| Formula | Symmetry | Method | Remark | Formation energy [eV/atom] |
|---|---|---|---|---|
| Au2BrCs3 | Immm | LDA | - | -0.73 |
| Ge9SiSn2 | P3m1 | optB86b-vdW | doubtful: it includes the strain energy of another functional's geometry | 0.05 |
| GaLa2Si3 | Pmm2 | r2SCAN+SOC | - | -0.73 |
| SrPtGe3 | I4mm | r²SCAN | - | -0.66 |
| Pt4S5Se3 | Pm | r2SCAN+D3(BJ) | - | -0.49 |
| BiNi6Sb | Cmmm | LDA | doubtful: it includes the strain energy of another functional's geometry | -0.01 |
| Ag4AuSn | C2 | r2SCAN+SOC | - | -0.02 |
| GaInSSe | Pm | r²SCAN | - | -0.58 |